First-principles data

crystal & theory & DOS within ~0.2 eV of E_F [states/eV per atom] & Fermi-surface average of v_F [10⁵ m/s] \\
\hline
B2 YIr & TPSS & 0.518 & 4.667 \\